Simulation summary

Fe2Mo3O12 (space group Pbcn), element: O
functional: r2SCAN+U
E_f(V_O) at the surface: 3.56 eV

FeBiO₄ (space group P2/c, monoclinic), element: O
functional: r2SCAN+U
E_f(V_O) at the surface: 0.42 eV